Simulation summary

We ran rev-vdW-DF2 on the reaction Ni(Cp)* + H* → Ni* + CpH* on Ni-terminated δ-Ni2Si(100) (axes b < a < c) (remark: the saddle is only one stage's, and another may be higher; DFT didn't follow the whole path) and found that its stretched Ni-C bond length in the TS geometry (bond breaking) is 2.01 Å, its transition-state C–H distance for the bond being formed is 1.47 Å, its transition-state imaginary-mode wavenumber with immobile slab atoms, sign dropped is 825 cm⁻¹, its net Bader charge of the adsorbate at the transition state is -0.34 e and its ΔE_ZPE‡ for the forward reaction is -0.02 eV. We ran ωB97X-D3(BJ) on gaseous MoCpMe(CO) (name: carbonyl(cyclopentadienyl)(methyl)molybdenum) (remark: a ground state's spin is unsure) and found that its Hirshfeld atomic charge of Mo is 0.45 e, its Hirshfeld charge on the Cp ligand is -0.05 e, its q_Hirshfeld(CH₃) is -0.25 e, its total Hirshfeld charge of the carbon monoxide ligand is -0.15 e, its Mo Hirshfeld spin population is 1.57 and its sum of Hirshfeld atomic spin populations over the Cp ligand is 0.16.